Computed values

Hf2Zr2Al2C5 [Cm], Si substituting for Al (4-fold site), 1 in 6
functional: TPSS
remark: doubtful: it includes the strain energy of another functional's geometry
substitution energy: 0.01 eV

Co₂Al₅ [P6₃/mmc, no. 194], silver substitutional on cobalt (12-fold site), substitution level 1/8
functional: OFR2
remark: doubtful: it includes the strain energy of another functional's geometry
substitution energy: 2.10 eV

rhombohedral perovskite LaCuO₃, arsenic substitutional on copper, substitution level 1/8
functional: DFT (r2SCAN)
remark: doubtful
substitution energy: -3.17 eV

Y₄AsSe₃ [Pm-3m, no. 221], lutetium substitutional on yttrium (next to 2 As and 4 Se), substitution level 1/16
functional: rev-vdW-DF2
remark: doubtful: it includes the strain energy of another functional's geometry
substitution energy: 0.45 eV

C40 CrSi₂, rhenium substitutional on silicon, substitution level 1/18
functional: r2SCAN+SOC
remark: doubtful: it includes the strain energy of another functional's geometry
substitution energy: 3.02 eV

RbCuC2 [P42/mmc], B substituting for C, 1 in 16
functional: r2SCAN+rVV10
remark: doubtful: the cell isn't fully relaxed
substitution energy: 2.22 eV

RhBiSe [P213], Pt substituting for Rh, 1 in 8
functional: DFT (PBEsol)
substitution energy: 0.21 eV

D019 WCo3 [P63/mmc], Au substituting for Co, 1 in 18
functional: r2SCAN+rVV10
remark: doubtful: it includes the strain energy of another functional's geometry
substitution energy: 1.22 eV

Hg2ZnTe3 [P3m1], Li substituting for Hg (site 1 of 2), 1 in 8
functional: r2SCAN+rVV10
substitution energy: -1.14 eV

Ir2Cu3Al5 [C2/m], Pd substituting for Cu (10-fold site), 1 in 12
functional: DFT (LDA)
remark: doubtful: it includes the strain energy of another functional's geometry
substitution energy: -0.94 eV

LaBS₃ [C2/m, no. 12], zinc substitutional on boron, substitution level 1/8
functional: DFT (LDA)
remark: doubtful: it includes the strain energy of another functional's geometry
substitution energy: 1.06 eV

HgZnSTe [P63mc], Se substituting for Te, 1 in 8
functional: MACE-MPA-0+D3(BJ) (machine-learned potential)
substitution energy: -0.42 eV

RbLiCrO₄ [P6₃, no. 173], sulfur substitutional on oxygen (5-fold site), substitution level 1/24
functional: BLYP
remark: doubtful: it includes the strain energy of another functional's geometry
substitution energy: 2.43 eV

Nb₃B₂ [P4/mbm, no. 127], sulfur substitutional on boron, substitution level 1/12
functional: r2SCAN+D3(BJ)
substitution energy: -0.05 eV

Ca₄Ag₂ZnGa [R-3m, no. 166], gold substitutional on silver, substitution level 1/8
functional: DFT (r2SCAN)
substitution energy: -1.07 eV

SrBi₂O₄ [C2/m, no. 12], sulfur substitutional on oxygen (site 2 of 4), substitution level 1/16
functional: rVV10
substitution energy: 1.85 eV

ScAl₂ [P6₃/mmc, no. 194], yttrium substitutional on scandium, substitution level 1/12
functional: DFT (LDA)
remark: doubtful: it includes the strain energy of another functional's geometry
substitution energy: -0.06 eV

Pd₄AuCu₃ [P4/mmm, no. 123], zinc substitutional on copper (site 2 of 3), substitution level 1/12
functional: DFT (r2SCAN)
substitution energy: -1.16 eV

In₅Ga₃TeSe₇ [P3m1, no. 156], aluminum substitutional on indium (site 5 of 5), substitution level 1/15
functional: SevenNet-l3i5+D3(BJ) (machine-learned potential)
substitution energy: -0.47 eV

CsGaSe₂ [C2/c, no. 15], arsenic substitutional on selenium, substitution level 1/16
functional: DFT (r2SCAN)
substitution energy: 2.08 eV

LaNbO4 [I41/a], Re substituting for Nb, 1 in 8
functional: DFT (r2SCAN)
remark: doubtful
substitution energy: 5.59 eV

SrPdSi₃ [I4mm, no. 107], arsenic substitutional on silicon (5-fold site), substitution level 1/27
functional: SevenNet-l3i5 (machine-learned potential)
substitution energy: -0.08 eV

ScBiS₃ [P2₁/m, no. 11], antimony substitutional on sulfur (next to 3 Bi), substitution level 1/24
functional: DFT (PBEsol)
substitution energy: 1.76 eV

PtPdTe₂Se₂ [Pc, no. 7], phosphorus substitutional on tellurium (next to 1 Pd, 2 Pt and 1 Se), substitution level 1/8
functional: DFT (r2SCAN)
remark: doubtful: it includes the strain energy of another functional's geometry
substitution energy: 0.07 eV